Calculated properties

- a-In–Ga–Zn–O with cation ratio In:Ga:Zn = 1:1:2, Ga atom (neighbours O at 1.89, 1.94, 1.99 and 2.00 Å; H at 1.66 Å; nearest metal Zn at 3.14 Å; 1.66 Å from the defect) at an O vacancy with one H 2.2 Å away (charge -1; as H on metal; the missing O was bonded to 2 Ga and 1 Zn; the metals nearest to the vacant site are Ga at 1.6 Å, Zn at 1.7 Å, Ga at 2.7 Å, Zn at 3.1 Å and Zn at 3.2 Å): HSE06 ΔSCF on r2SCAN geometries (remark: not checked against measurements; a learned potential made the glass; metals trap two of the electrons, and in HSE06 such forms are almost never as stable as charge +1; includes a lasting rearrangement of the glass; without the cell's charged background, about 0.2 eV higher per unit of positive charge) core-level Ga 2p binding-energy shift (relative to its element's mean in the defect-free film) -0.16 eV
- α-quartz GeO2, B_Ge: DFT-HSE06 (remark: not checked against measurements) classical barrier to nonradiative capture (electron capture at charge 0) 0.19 eV, emission peak if radiative (electron capture at charge 0) 1.31 eV
- gaseous SnFI2, name: fluorodiiodotin: binary-encounter-Bethe (BEB) theory on Hartree-Fock orbitals with an ωB97M-V threshold (remark: this method missed its lab check) peak total electron-impact ionization cross section 14.1 Å²
- a-In–Ga–Zn–O with cation ratio In:Ga:Zn = 3:1:1, Zn atom (bonded to 4 O; 3.11 Å from the defect) at interstitial H (charge -1; as a hydroxyl; nearest metals Ga at 2.4 Å, In at 2.5 Å, In at 2.6 Å, Ga at 2.9 Å and In at 3.1 Å): HSE06 on r2SCAN geometries (remark: such values missed their lab check; a learned potential made the glass; it may ionize in a larger cell; metals trap two of the electrons, and in HSE06 such forms are almost never as stable as charge +1; includes a lasting rearrangement of the glass) quadrupole coupling C_Q of ⁶⁷Zn 19.5 MHz